With r²SCAN, we obtain for monoclinic intermetallic MnPt6Al5 in #12 a bulk modulus of 196 GPa. With r2SCAN+rVV10, we obtain for orthorhombic C9H6O in #19 a formation energy of 0.06 eV per atom. With r²SCAN, we obtain for orthorhombic AuSb2Se in #47 a field gradient Vzz (Se) of -8.68 ×10²¹ V/m² and a field gradient's asymmetry (Se) of 0.65. With r²SCAN, we obtain for triclinic intermetallic Au5GaSn4 in #1 a plasma frequency of 5.76 eV, a rms Fermi velocity of 8.72 ×10⁵ m/s, a resistivity times mean free path of 13.9 ×10⁻¹⁶ Ω m², a lowest plasma frequency of 5.11 eV, a highest plasma frequency of 6.62 eV and a resistivity times mean free path along best axis of 10.8 ×10⁻¹⁶ Ω m². With r2SCAN+U, we obtain for Na3UF8 in I4/mmm a mean Bader charge (Na) of 0.92 e, a mean Bader charge (U) of 3.20 e and a mean Bader charge (F) of -0.74 e. Calculations on orthorhombic intermetallic LaRhCuAl5 in #44 with r²SCAN yield an absorption of a small sphere in water (400 to 700 nm) of 15 μm²/μm³ and an absorption of a small sphere in water (700 to 1350 nm) of 5.3 μm²/μm³. With r²SCAN, we obtain for trigonal NaLiHfF6 (sodium lithium hafnium fluoride) in #163 a mean Bader basin volume (Na) of 8.4 Å³, a mean Bader basin volume (Li) of 2.9 Å³, a mean Bader basin volume (Hf) of 9.8 Å³ and a mean Bader basin volume (F) of 16.1 Å³. With r²SCAN, we obtain for tetragonal intermetallic NbV4Ir5 in #123 a bulk modulus of 275 GPa.